Simulation summary

Crystal & Case & Theory & Remark & Result \\
\hline
wurtzite-phase ZnO(0001) hydroxylated to a coverage of 5.6 bridge-bonded OH per nm² & reaction MoO2Cl2 → MoO2Cl* + Cl* at a full inhibitor layer of aniline (bound by aniline + OH* → C6H6N* + H2O; 4.9 per nm²), less one molecule per cell,, 1.44 nm² cell & r2SCAN+rVV10 & not checked against measurements; the polar slab has an unscreened field; the top may be a constrained point on the way into the layer; the top of the way in, as none of the reaction's own was located & ΔETS (vs. separated reactants) -0.07 eV; TS energy on the inhibited surface relative to that on the uninhibited surface, each at its best site 3.35 eV \\
wurtzite CoO(0001) with 5.7 bridging OH per nm² (a model of native cobalt oxide) & reaction O-H* + Mo(NtBu)2(NMe2)2 → O-Mo(NtBu)2(NMe2)* + HNMe2 (Mo(NtBu)2(NMe2)2 = bis(tert-butylimido)bis(dimethylamido)molybdenum), 1.40 nm² cell & rev-vdW-DF2//r2SCAN+rVV10 & not checked against measurements; this method nearly closes the oxide's gap & ΔE_rxn (separated reactants → adsorbed products) -2.11 eV; ΔEr for non-interacting reactants going to non-interacting products -1.32 eV; product desorption energy 0.80 eV \\
amorphous Si3N4 with 4.3 NH2 and 4.3 NH per nm² & tetrakis(dimethylamido)hafnium adsorbed on a full inhibitor layer of phenol (bound by phenol → C6H5O* + H*; 1.7 per nm²), 1.16 nm² cell & HSE06-D3(BJ)//r2SCAN+rVV10 & not checked against measurements; one patch of a glass that a learned potential made; the slab has a lower form & molecular adsorption energy (negative if bound) -1.24 eV \\
bare β-Mo2N(001) versus amorphous SiO2 with 4.1 OH per nm² & initial uptake of HfCl4 with no inhibitor, precursor at 10 Pa & transition-state theory on r2SCAN+rVV10 (no better than guessing on published processes) & this method missed its lab check on sticking probabilities; first steps on ideal surfaces, not a film's selectivity; one patch of a glass that a learned potential made; the slab has a lower form; this approach missed its lab check on selectivity; uptake on Mo2N(001) may be too high & lg of the uptake rate on Mo2N(001) relative to that on SiO2, at 150 °C 0.0; lg of the uptake rate on Mo2N(001) relative to that on SiO2, at 250 °C 0.0; lg of the uptake rate on Mo2N(001) relative to that on SiO2, at 350 °C 0.0 \\
bare Rh(111) & reaction MoO2Cl2 → MoOCl2* + O* at a full inhibitor layer of butanethiol (bound by BuSH → C4H9S* + ½ H2; 7.0 per nm²), 0.99 nm² cell, gas at 10 Pa & transition-state theory on r2SCAN+rVV10 & not checked against measurements; an inhibitor lifts off the surface, over an unknown barrier; from a constrained structure, not a true saddle; includes a rearrangement of the surface; r2SCAN+rVV10's magnetism here may be an artefact; the final products' energy is unknown; the inhibitors move aside, over an unknown barrier; with estimated vibrations & log₁₀ of the net reaction rate per surface site (s⁻¹) at 250 °C, side reactions ignored -46.1; log₁₀ of the net reaction rate per surface site (s⁻¹) at 400 °C, side reactions ignored -35.8; log₁₀ of the net reaction rate per surface site (s⁻¹) at 550 °C, side reactions ignored -29.3 \\
pristine (100) surface of TiN & reaction MoO2Cl2 → MoO2Cl* + Cl* at a full inhibitor layer of butanoic acid (bound by nPrCOOH → C4H7O2* + ½ H2; 5.6 per nm²), 1.78 nm² cell, gas at 10 Pa & transition-state theory on rev-vdW-DF2//r2SCAN+rVV10 & not checked against measurements; from a constrained structure, not a true saddle; its electronic state is in doubt; the adsorbed precursor is ionized, so this holds only at about one per cell; with estimated vibrations & activation energy of the reaction from the adsorbed state, from the local Arrhenius slope at 400 °C 3.35 eV; log10 of the forward rate constant from the adsorbed state (s⁻¹) at 400 °C -14.5 \\
hydroxylated rutile SnO2 (110) slab with 4.7 terminal OH/nm² and 4.7 bridging OH/nm² & reaction O-[C3H9Si]* + HfCl4 → O-HfCl3* + [C3H9Si]Cl at a full inhibitor layer of (dimethylamino)trimethylsilane (bound by SiMe3(NMe2) + H* → SiC3H9* + C2H7N; 2.3 per nm²), less one molecule per cell,, 1.29 nm² cell, gas at 10 Pa & transition-state theory on HSE06-D3(BJ)//r2SCAN+rVV10 & not checked against measurements; from a constrained structure, not a true saddle; sensitive to the slab's thickness; with estimated vibrations & log10 of the forward rate constant from the adsorbed state (s⁻¹) at 250 °C -11.6 \\
bare W(110) & reaction HfCl4 → HfCl3* + Cl* at a full inhibitor layer of benzoic acid (bound by PhCOOH → C7H5O2* + ½ H2; 2.0 per nm²), 1.48 nm² cell & r2SCAN+rVV10 & not checked against measurements; the inhibitors move aside, over an unknown barrier & ΔE_rxn (separated reactants → adsorbed products) -0.84 eV \\